Calculated properties

r2SCAN+rVV10 run on Ag2GeTeS2 (space group Cmc21) finished: area-weighted mean surface energy from the Wulff construction = 0.38 J m⁻², area fraction of the dominant facet family in the Wulff shape = 24 %, flatness of the equilibrium crystal habit = 1.044